Computed values

Q: What does r2SCAN-D4/SMD//B3LYP-D4 give for the aqueous cleavage of the Si-N bond of Si(NH2)F2-N(SiH3)2 (a cluster model of silicon nitride) by HF with HCl (3 further explicit waters, etchant at 1 mol/L, its parts already together, associative path) (remark: this method missed its lab check; a structure keeps a stray imaginary mode; probably overstates the barrier, as another protonated group would leave first; ωB97M-V's Si-N barriers are far below those from measured etch rates)?
A: The Gibbs energy barrier at 25 °C (largest rise from the reactants or any minimum reached first) is 31.0 kJ/mol and the log10 of the Eyring rate per bond in s⁻¹ (25 °C, 1 mol/L of preassociated etchant) is 7.4.

Q: What does PBE0-D3(BJ)/SMD//B3LYP-D4 give for the aqueous oxidation of the Si-Si bond of SiH2F-SiH3 (a cluster model of silicon) by ClO⁻ (3 further explicit waters, etchant at 1 mol/L, an alternative to the lowest path found, multistep oxidation) (remark: this method missed its lab check; only the oxidant's O transfer was searched, and its Cl transfer may be much faster)?
A: The Gibbs energy barrier at 25 °C (largest rise from the reactants or any minimum reached first) is 45.3 kJ/mol.

Q: What does ωB97M-V/C-PCM//B3LYP-D4 give for the oxidation of Si(OH)₃-H at the Si-H bond by aqueous H₂O₂ in the presence of NH₃ (stepwise oxidation mechanism, with 3 additional explicit waters, etchant as a preformed complex at 1 M) (remark: this method missed its lab check; probably too high, as this functional overestimates saddles with a long O-O bond)?
A: The Gibbs energy barrier at 25 °C (largest rise from the reactants or any minimum reached first) is 86.6 kJ/mol and the log10 of the Eyring rate per bond in s⁻¹ (25 °C, 1 mol/L of preassociated etchant) is -2.4.

Q: What does r2SCAN-D4/SMD//B3LYP-D4 give for the aqueous cleavage of the Si-O bond of SiF-O at a corner of the cube Si8O12, whose other corners bear H (a cluster model of SiO2) by HF2⁻ (explicit solvation by 3 further H2O, 1 mol dm⁻³ etchant, by an associative mechanism) (remark: this method missed its lab check)?
A: The Gibbs energy barrier at 25 °C (largest rise from the reactants or any minimum reached first) is 42.3 kJ/mol and the log10 of the Eyring rate per bond in s⁻¹ (25 °C, 1 mol/L of etchant) is 5.4.